First-principles data

Compound, Space group, Case, Functional, Remark, Result
AuNiBi2, P-3m1, "point defect Bi(Ni)×, 36-atom supercell, elemental reference states", PET-OMat-S (machine-learned potential), -, defect formation energy 1.71 eV
2H-niobium disulphide, P63/mmc, "Nb-site vanadium, 1 of 8 replaced", HSE06+D3(BJ), doubtful: it includes the strain energy of another functional's geometry, substitution energy E_sub -0.35 eV